Q: What does DFT-r2SCAN give for tetragonal PdK2CsH3 (P4/mmm)?
A: The energy above competing phases is 11 meV/atom.

Task: estimate the DFT-r2SCAN result for NbB2 (P63/mmc).
Answer: calculated band gap 0.00 eV
Experimentally, NbB2 (AlB2 type, P6/mmm) has a band gap of 0 eV (a metal, no gap).

Task: estimate the r2SCAN+D4 result for orthorhombic BiCdO5I (Aem2).
Answer: energy of formation -0.76 eV/atom

Task: estimate the r2SCAN+D4 result for NbSeBr (C2/m).
Answer: largest atomic moment 0.72 μB, magnetisation 0.00 T and lead of parallel spins over the best other order -65 meV per magnetic atom

Task: estimate the DFT-PBEsol result for tetragonal Au2La (I4/mmm).
Answer: phonon-limited resistivity at 300 K along the best direction 17.00 μΩ cm, ratio of the highest to the lowest resistivity by direction 1.15, phonon-limited resistivity at 77 K by Ziman's formula 4.25 μΩ cm, rise of the phonon-limited resistivity with temperature at 300 K 0.34 % per K, Drude lifetime of the electrons at 300 K 9.0 fs and plasma energy in PBEsol 5.40 eV

Task: estimate the DFT-HSE06 result for alpha-lithium boronitride.
Answer: net moment 0.00 μB/atom

Task: estimate the AMSET (r2SCAN's bands fitted to HSE06's, with spin-orbit coupling) result for zinc-blende cadmium(II) telluride (F-43m) (temperature: 300, bands: hse06, carriers: electrons, doping: 19).
Answer: mobility of electrons at 300 K by AMSET 625 cm²/(V s), mobility of electrons at 300 K by AMSET along the second-best axis 625 cm²/(V s), share of polar phonons in the pure crystal's scattering of electrons at 300 K 98 %, rate at which polar phonons scatter electrons in the pure crystal at 300 K 27.2 per ps, mobility with 10¹⁹ electrons per cm³ at 300 K by AMSET 600 cm²/(V s) and conductivity with 10¹⁹ electrons per cm³ at 300 K by AMSET 961 S/cm
Measurements on CdTe (F-43m) find an electron mobility of 1050 cm²/(V s) (300 K, undoped).

Q: What does r2SCAN+rVV10 give for trigonal sodium aluminum hexafluoride (P-31c)?
A: The static permittivity is 4.3.
As measured, Na3AlF6 (P21/c) has a static permittivity of 6 (bulk value).

Task: estimate the r2SCAN+rVV10 result for orthorhombic caesium peroxide (Immm).
Answer: hole mass in the heaviest direction 2.88 mₑ, holes' distance to the next band at their edge 0.73 eV, electrons' least distance to the next band, among the states near their edge 0.48 eV, holes' least distance to the next band, among the states near their edge 0.58 eV, distance from the electrons' edge to the other spin's 0.00 eV and distance from the holes' edge to the other spin's 0.00 eV

Task: estimate the r2SCAN+rVV10 result for orthorhombic MgSrH4 (Cmc21).
Answer: calculated least direct gap 3.64 eV

Task: estimate the r2SCAN+rVV10 result for trigonal ScMgAgCl6 (P312).
Answer: net moment 0.00 μB/atom

Task: estimate the r2SCAN+rVV10 result for orthorhombic Tl3IBr2 (Cmcm).
Answer: net moment 0.00 μB/atom

Q: What does DFT-r2SCAN give for rhombohedral AuSb9 (R3m)?
A: The calculated band gap is 0.00 eV.

Q: What does r2SCAN+rVV10 give for tetragonal Sr2SiP4 (I-42d)?
A: The volume is 23.6 Å³/atom.

Q: What does DFT-r2SCAN give for hexagonal PbPt2Sb (P-6m2)?
A: The density is 13.85 g/cm³, the energy above competing phases is 19 meV/atom, the cohesive energy is 4.55 eV/atom and the states at Fermi level is 0.44 per eV per atom.

Q: What does r2SCAN+rVV10 give for hexagonal In2KC4 (P6/mmm)?
A: The width of the hyperbolic range of photon energy is 0.46 eV, the chroma C* is 11, the lightness L* is 73, the redness a* is -1, the yellowness b* is -11 and the least plasma energy over polarisations is 0.26 eV.

Task: estimate the r2SCAN+rVV10 result for Rb3PdF5 (Pnma).
Answer: volume 20.4 Å³/atom

Task: estimate the DFT-r2SCAN result for monoclinic Zn2H4C(CO3)2 (Cm).
Answer: volume 10.4 Å³/atom

Task: estimate the DFT-HSE06 result for hexagonal Sr3AsN (P63/mmc).
Answer: energy of formation -0.89 eV/atom

Q: What does DFT-HSE06 give for orthorhombic germanium(II) sulfide (Cmcm)?
A: The calculated band gap is 0.83 eV.
When GeS (Pnma) is measured, the band gap is 1.6 eV.

Task: estimate the DFT-r2SCAN result for cubic Zn2PtRh (Fm-3m).
Answer: energy of formation -0.58 eV/atom

Q: What does a learned potential give for trigonal Cd2Hg2LaCs (P-3m1)?
A: The height above the crystal of the lowest other structure that a search finds, as a learned potential alone relaxes both is 0.0 meV per atom.

Task: estimate the DFT-PBEsol result for triclinic NaInO4H4 (P1).
Answer: volume 9.5 Å³/atom

Q: What does linear response in PBEsol give for cubic Th4C3N (Pm-3m)?
A: The electron-phonon coupling λ is 0.69.